Calculated properties

Compound; Space group; Method; Remark; Result
WTaSi2; Pmc21; WC+SOC; -; electronic density of states near the Fermi level (within about 0.2 eV) 0.626 states/eV per atom
Sr2AlTaO6; C2/m; HSE06@PBE; -; calculated VBM–CBM gap 5.52 eV
CoMn; Pm-3m; MEAM (force field); without LO-TO splitting; top zone-centre optical mode 227 cm-1
Pb2GaVO6; P4/mmm; PBE; -; mean atomic volume 12.1 Å³/atom